A neutral Al vacancy (V_Al) in magnetoplumbite-type calcium hexaaluminate (Wyckoff site 12k, x = 0.17, y = 0.34, z = 0.11, aluminum-rich growth) was studied in r²SCAN, where its unrelaxed formation energy equals 13.41 eV.
F on the O site (F_O) in Sr2Sb2O2Se3 [C2/m, no. 12] (at the chemical potential limit most favorable to the defect) was studied in r2SCAN with HSE06 band edges (remark: By its imaginary polar vibration the perfect crystal would distort at 0 K, and these numbers are for the undistorted form), where its formation energy with Fermi level at valence band top (charge +1) equals 0.47 eV, its formation energy with Fermi level at valence band top (charge 0) equals 1.28 eV and its formation energy with Fermi level at valence band top (charge -1) equals 2.21 eV.
TbCoC2 [Amm2] was studied in r²SCAN, where its nearest neighbours (C–C) equals 1.38 Å, its nearest neighbours (Co–C) equals 1.93 Å and its nearest neighbours (Tb–C) equals 2.64 Å.
Within r²SCAN, the (001) surface of Co4Al3Ge [Pmmm, no. 47] (outermost layer CoGe, subsurface Co and, on the other side, outermost layer Co, subsurface Al) is found to have a mean surface energy of 1.75 J/m² and a mean tensile surface stress averaged over directions of 3.4 N/m.